crystal & space group & system & theory & remark & result \\
\hline
Ba4Se3 (barium selenide) & R-3m, #166 & - & LDA (VWN) & - & average DOS within approximately ±0.2 eV of the Fermi level 0.534 states/eV per atom \\
Sc2Co2Al & Immm & - & OFR2 & - & average DOS within approximately ±0.2 eV of the Fermi level 0.813 states/eV per atom \\
intermetallic Ta3Ni4 & I4/mmm, #139 & +2% [100] uniaxial strain & DFT-r2SCAN & - & average DOS within approximately ±0.2 eV of the Fermi level 0.471 states/eV per atom; strain energy per atom 2.532 meV per atom; tension-positive uniaxial stress 2.919 GPa \\
Ge2CdBi2 & I4/mmm, #139 & constrained to the Sn2CdBi2 lattice & DFT (LDA) & - & average DOS within approximately ±0.2 eV of the Fermi level 0.523 states/eV per atom \\
intermetallic Sc2Pd2Pb & P4/mbm, #127 & +3% biaxial (110) strain at constant perpendicular cell length & DFT-PBEsol & - & average DOS within approximately ±0.2 eV of the Fermi level 0.562 states/eV per atom; strain energy per atom 22.91 meV per atom; mean in-plane stress (negative in compression) 5.926 GPa \\
intermetallic Ni2AgCu5 & Pmm2, #25 & -2% [100] uniaxial strain & DFT-HSE06 & - & average DOS within approximately ±0.2 eV of the Fermi level 0.311 states/eV per atom; strain energy per atom 2.104 meV per atom; tension-positive uniaxial stress -2.417 GPa \\
intermetallic TaZnAl2 & P4/mmm, #123 & - & vdW-DF3-opt2 & - & average DOS within approximately ±0.2 eV of the Fermi level 0.452 states/eV per atom; average electron speed at the Fermi level 5.891 10⁵ m/s; GH 74.72 GPa; polycrystalline Young's modulus (Hill) 188.7 GPa; energy relative to the I4/mmm phase 28.88 meV per atom; isotropic Poisson ratio (VRH) 0.263 \\
intermetallic AgAuGa8 & C222, #21 & - & DFT-r2SCAN & doubtful & average DOS within approximately ±0.2 eV of the Fermi level 0.368 states/eV per atom \\